Calculated properties

Crystal & Space group & Case & Theory & Remark & Result \\
\hline
VCr & Imma & - & SCAN & - & density of states within about 0.2 eV of the Fermi level 0.757 states/eV per atom; mean Fermi velocity 4.210 10⁵ m/s \\
A15 V3Co & - & +2% uniaxial deformation along [110] & hybrid DFT (HSE06) & doubtful: the average over energy may be far from the value at the Fermi level itself, and can even change the other way & density of states within about 0.2 eV of the Fermi level 0.346 states/eV per atom \\
HfMo7 & P4/mmm, no. 123 & - & WC & - & density of states within about 0.2 eV of the Fermi level 0.517 states/eV per atom \\
Ta2MoS2Se4 & P3m1, no. 156 & - & DFT-LDA & - & density of states within about 0.2 eV of the Fermi level 0.548 states/eV per atom \\
Ag2O & R-3m, no. 166 & +3.6% isotropic strain within the (0001) plane & vdW-DF2 & - & density of states within about 0.2 eV of the Fermi level 0.711 states/eV per atom; energy relative to the unstrained cell 4.509 meV/atom; mean in-plane stress, positive in tension 1.387 GPa \\
YCd4 & Pmma, no. 51 & - & DFT (PBEsol) & - & density of states within about 0.2 eV of the Fermi level 0.487 states/eV per atom \\
LuCuO3 & R-3c, no. 167 & - & DFT (r2SCAN) & - & density of states within about 0.2 eV of the Fermi level 0.229 states/eV per atom \\
Mo2CrTaN4 & P-3m1 & - & optB88-vdW & - & density of states within about 0.2 eV of the Fermi level 0.485 states/eV per atom \\
Au3Ni4In2 & C2/m, no. 12 & -1% isotropic strain within the (001) plane & hybrid DFT (HSE06) & - & density of states within about 0.2 eV of the Fermi level 0.274 states/eV per atom; energy relative to the unstrained cell 2.547 meV/atom; mean in-plane stress, positive in tension -2.745 GPa \\
HfVCr2N2 & Amm2, no. 38 & constrained to the HfVMo2N2 lattice & v2-sregTM & doubtful & density of states within about 0.2 eV of the Fermi level 0.806 states/eV per atom; spin polarisation near the Fermi level 11.48 %; largest spin moment on one atom 1.880 μB \\
ZrNi2Al5 & I4/mmm, no. 139 & - & WC & - & density of states within about 0.2 eV of the Fermi level 0.312 states/eV per atom \\
Cd2WNbN4 & P-6m2, no. 187 & - & TPSS & - & density of states within about 0.2 eV of the Fermi level 0.360 states/eV per atom \\
Mg2HfBiO6 & R3, no. 146 & +2.4% biaxial strain in (0001), no Poisson relaxation & DFT-LDA & - & density of states within about 0.2 eV of the Fermi level 0.478 states/eV per atom \\
CeRuAsO & P4/nmm, no. 129 & - & r²SCAN+SOC & - & density of states within about 0.2 eV of the Fermi level 0.717 states/eV per atom; largest spin moment on one atom 0.664 μB; largest orbital moment on one atom, in size 0.253 μB \\
Ca6Zn2N & Fm-3m, no. 225 & - & BEEF-vdW & doubtful & density of states within about 0.2 eV of the Fermi level 0.842 states/eV per atom \\
ZrV2C2 & Immm, no. 71 & - & WC & - & density of states within about 0.2 eV of the Fermi level 0.370 states/eV per atom \\
Hf4BP3 & Pm-3m & at 3 GPa & MS1 & - & density of states within about 0.2 eV of the Fermi level 0.335 states/eV per atom \\
HfZrVN2 & Cm, no. 8 & - & AM05 & - & density of states within about 0.2 eV of the Fermi level 0.417 states/eV per atom \\
Sr2FeCrSe6 & Fm-3m, no. 225 & under an applied pressure of 4 GPa & LAK & - & density of states within about 0.2 eV of the Fermi level 0.520 states/eV per atom; spin polarisation near the Fermi level 30.26 %; largest spin moment on one atom 3.333 μB \\
Zr6AgAu & Pm-3, no. 200 & constrained to the Ti6AgAu lattice & SG4 & - & density of states within about 0.2 eV of the Fermi level 1.028 states/eV per atom \\
Hf6CO2 & P-31m, no. 162 & - & mBEEF & - & density of states within about 0.2 eV of the Fermi level 0.696 states/eV per atom \\
CuAl8 & I4/mmm, no. 139 & +1% isotropic strain within the (001) plane & WC & - & density of states within about 0.2 eV of the Fermi level 0.335 states/eV per atom \\
KZrTe2 & R3m, no. 160 & - & DFT (r2SCAN) & - & density of states within about 0.2 eV of the Fermi level 0.590 states/eV per atom; mean Fermi velocity 3.818 10⁵ m/s; shear modulus (Hill average) 21.24 GPa; Young's modulus (Hill average) 53.53 GPa; elastic constant C11 63.08 GPa; elastic constant C12 21.93 GPa \\
hcp Pd & P63/mmc & - & MGGAC & - & density of states within about 0.2 eV of the Fermi level 2.162 states/eV per atom; mean Fermi velocity 2.616 10⁵ m/s \\
Co6PtPd & P4/mmm, no. 123 & +1.2% uniaxial deformation along [110] & DFT (PBEsol) & - & density of states within about 0.2 eV of the Fermi level 1.165 states/eV per atom; spin polarisation near the Fermi level -71.21 %; largest spin moment on one atom 1.776 μB; uniaxial stress, positive in tension 3.460 GPa \\
MnAu6Li & C2/m, no. 12 & - & DFT (r2SCAN) & - & density of states within about 0.2 eV of the Fermi level 0.295 states/eV per atom; spin polarisation near the Fermi level -15.22 %; largest spin moment on one atom 4.234 μB \\
TiNbMo6 & P4/mmm, no. 123 & - & LAK & - & density of states within about 0.2 eV of the Fermi level 0.567 states/eV per atom \\
Co4Pd5 & I4/mmm, no. 139 & - & DFT (r2SCAN) & - & density of states within about 0.2 eV of the Fermi level 0.717 states/eV per atom; spin polarisation near the Fermi level -51.77 %; largest spin moment on one atom 2.089 μB \\
HfTiZr4Si4 & P4/m, no. 83 & +1% isotropic strain within the (001) plane & DFT (PBEsol) & - & density of states within about 0.2 eV of the Fermi level 0.878 states/eV per atom; energy relative to the unstrained cell 2.708 meV/atom; mean in-plane stress, positive in tension 2.324 GPa \\
CoPt6Sn & P4/mmm, no. 123 & +2% isotropic strain within the (001) plane & DFT (r2SCAN) & - & density of states within about 0.2 eV of the Fermi level 0.708 states/eV per atom; spin polarisation near the Fermi level -12.03 %; largest spin moment on one atom 2.431 μB; energy relative to the unstrained cell 9.117 meV/atom; mean in-plane stress, positive in tension 4.435 GPa \\
Cr4Cu2CN & Pmm2, no. 25 & +1.5% uniaxial deformation along [001] & DFT (PBEsol) & doubtful & density of states within about 0.2 eV of the Fermi level 0.748 states/eV per atom; spin polarisation near the Fermi level -1.27 %; largest spin moment on one atom 0.787 μB; energy relative to the unstrained cell 2.653 meV/atom; uniaxial stress, positive in tension 5.338 GPa \\
Nb4ReMo & Cmmm, no. 65 & under an applied pressure of 6 GPa & r²SCAN-L & - & density of states within about 0.2 eV of the Fermi level 0.573 states/eV per atom \\